Computed values

DFT-r2SCAN run on ScAgGa (space group P63/mmc) finished: optical dielectric constant (real part, 633 nm) = -5.7, imaginary permittivity ε″ at 633 nm = 14
DFT-r2SCAN run on HfZr2Ga9 (space group P4/mmm) finished: optical dielectric constant (real part, 633 nm) = -7.7, imaginary permittivity ε″ at 633 nm = 16
DFT-r2SCAN run on orthorhombic Cu4YCa (space group Imm2) finished: optical dielectric constant (real part, 633 nm) = -11, imaginary permittivity ε″ at 633 nm = 15
DFT-r2SCAN run on orthorhombic AlRh2Si (space group Cmcm) finished: optical dielectric constant (real part, 633 nm) = 3.3, imaginary permittivity ε″ at 633 nm = 10